Meep, on r2SCAN with the gap of HSE06 predicts that BaPbTi2O6 (space group I4mm, No. 107) (gap: HSE06, wavelength: 215, period: 87, width: 26, height: 130) has a wire-grid polarization extinction ratio (PER) at 215 nm of 37.9 dB and a transmittance of the wire-grid polarizer at 215 nm of 37 %.

r²SCAN predicts that TiWN2 (space group P-6m2, No. 187) has a bulk modulus K of 335 GPa.

r²SCAN gives LiNbGa2 (space group P4/mmm, No. 123) (spin-orbit: if heavy) a r2SCAN resistivity of a square wire of width 8 nm at 300 K, including any spin-orbit correction of 25.8 μΩ-cm.

r²SCAN gives TiNbVO6 (space group P21) (remark: the magnetic order is undecided) a net spin moment of 0.22 Bohr magnetons per atom.

PBEsol predicts that W6O15N (space group Pm, No. 6) has a bulk modulus K of 237 GPa.

PBEsol+U gives CsYMnSe3 (space group Cmcm) an IR intensity of the strongest mode of 414 km/mol per formula unit, a volume-normalized sum of all IR mode intensities of 6.47 km/mol per Å³, a relative contribution of the strongest band to the total infrared intensity of 35 % and a highest zone-centre vibrational wavenumber excluding the longitudinal-optical (LO) shift of 254 1/cm.

phonons alone in r2SCAN, at 300 K predicts that Mg6Pd3Sn (space group P4/mmm, No. 123) has a r2SCAN electron mean free path at 300 K of 12.6 nm.

r2SCAN+rVV10 predicts that SrO2 (space group P3121) has a net spin moment of 0.00 Bohr magnetons per atom.

r²SCAN predicts that Sr3Ca3HfSn5O18 (011) (space group P21/m, No. 11) has an ionization potential (IP) of 4.80 eV.

r²SCAN gives the (10-12) surface of Rb3Au3Zn4 (space group P-3m1) an E_vac − EF of 2.93 eV.

r²SCAN gives Zr3SiC2 (space group P63/mmc, No. 194) a mass per unit volume of 5.93 g/cc, an energy above the convex hull of competing phases of 76 meV per atom, an E_coh of 7.08 eV atom⁻¹ and a density of states at the Fermi level of 0.28 per eV per atom.

r²SCAN predicts that Lu4HfO8 (space group Cmc21, No. 36) has an average volume per atom of 15.2 Å³ per atom.

r2SCAN+rVV10, from the Fermi surface predicts that HfGeSi (space group Cmcm, No. 63) has a directionally averaged Drude plasma energy of 4.06 eV.

r²SCAN gives KNaSnSi3As6 (space group P-1) an average volume per atom of 25.8 Å³ per atom.

PBEsol, with HSE06's band energies predicts that Al2GeTe (space group I-42d, No. 122) (carriers: holes) has a hole mobility μh along the most favorable axis, calculated with full matrix elements of 430 cm2/V·s, a μh ⊥ c (tetragonal, trigonal or hexagonal) of 430 cm2/V·s, a hole mobility parallel to the c axis of a uniaxial crystal of 280 cm2/V·s, a p-type weighted mobility μp(md*/m0)^(3/2) of 88 cm2/V·s, a τm (holes) of 98 fs and an absolute value of the Seebeck coefficient S at p = 10¹⁸ cm⁻³ (p-type, same model) of 340 μV K⁻¹.

rev-vdW-DF2 gives BeTa4Te4 (space group Pbam, No. 55) a net spin moment of 0.00 Bohr magnetons per atom.